Computed values

We ran HISS on NiPdGe₂ in P2₁/m and found that its density of electronic states g(E) within roughly 0.2 eV on either side of the Fermi level is 0.253 states/eV per atom.

We ran DFT-r2SCAN on Sn₄Mn₄YGd₂ in Immm (remark: not the ground state) and found that its density of electronic states g(E) within roughly 0.4 eV on either side of the Fermi level is 0.663 states/eV per atom, its spin polarisation near the Fermi level is -51.83 % and its largest local spin magnetic moment μ_spin is 6.864 μB.

When RuK₂I₆ in Fm-3m is calculated with MACE-MPA-0 (machine-learned potential) (remark: without LO-TO splitting), the highest-frequency Γ mode without LO–TO splitting is 145 cm⁻¹.

We ran DFT-r2SCAN on IrSiP in Pmn21 (-0.75% biaxial strain in the (010) plane) and found that its cell volume per atom is 15 A^3/atom.

We ran vdW-DF-cx on Mg₃CdS₂Te₂ in R3m and found that its E_form is -1.0 eV atom⁻¹.

When Pt₂TiS₃Se₃ in P3m1 is calculated with HSE06+D3(BJ) (remark: doubtful), the calculated smallest direct gap is 0.816 eV.

When Co₂Ce₂SiGeH₂ in P4mm is calculated with DFT-PBEsol, the a is 3.926 Å, the unit-cell edge length c is 7.248 Å, the density ρ is 7.446 g/cc and the mean nearest-neighbor separation is 2.318 Å.

When GaAl₄P₅ in I-4 is calculated with DFT-r2SCAN, the aggregate shear-wave velocity VS is 4.438 km/s and the Debye temperature (elastic) is 536.8 K.